Simulation summary

At the r2SCAN level, the (110) surface of Co₅NbTi₄ (space group P4/mmm) (film thickness 8.2 Å) (remark: doubtful) shows a total magnetic moment per atom of 0.27 μB/atom.

At the r2SCAN level, a sheet of Pt3S2Te4 shows a conduction band minimum below the vacuum level of 4.32 eV.

According to r2SCAN+D3(BJ), HfTeSe₄ (space group P2/m) has an average spacing between neighboring layers of 6.160 Å.

According to r2SCAN, ordered MnAl₂.₅Ga₀.₅ (space group Pnnm) (remark: doubtful: it includes the strain energy of another functional's geometry) has an E_f of -0.15 eV/atom.

According to PET-OMat-S (machine-learned potential), iron at the ruthenium position (Fe_Ru) (site 1 of 2) in Al₄CoPtRu₂ (space group P4/mmm) (sublattice concentration 1/8) has an energy of substitution of 0.74 eV.

At the r2SCAN level, the (101̄0) surface of Zn₂AgAu₂Sr (space group P3̄m1) (film thickness 15.4 Å) shows a γ_surf of 1.03 J/m².

At the N12-SX level, the (001) surface of IrPTe (space group P2₁/c) (film thickness 6.0 Å) shows a work function Φ of 4.61 eV.

At the r2SCAN level, Al₂Cr₂V₃ (space group R3̄m) (remark: doubtful) shows an E_f of -0.18 eV/atom.